{"compound": "HfPdSi", "space_group": "F-43m", "method": "DFT-LDA", "electron effective mass [m_0]": 0.66}
{"compound": "ordered Hf0.5Zr0.25Ti0.25N", "space_group": "P4mm", "method": "SevenNet-l3i5 (machine-learned potential)", "formation energy [eV per atom]": -1.7}